First-principles data

Formula & Space group & System & Functional & Result \\
\hline
orthorhombic CoCuAl intermetallic & Imma & at a pressure of 4 GPa & MACE-MPA-0 (machine-learned potential) & volume 12.3 A^3/atom \\
trigonal SnGe2Se2Te & P-3m1 & - & GGA-PBEsol & formation energy from the elements -0.25 eV atom⁻¹ \\